Simulation summary

Sr2InGa3S8 (#16) by DFT (LDA) (remark: doubtful: it includes the strain energy of another functional's geometry) -> energy of mixing from SrIn2S4 and SrGa2S4 in the I422 structure 6.923 meV/atom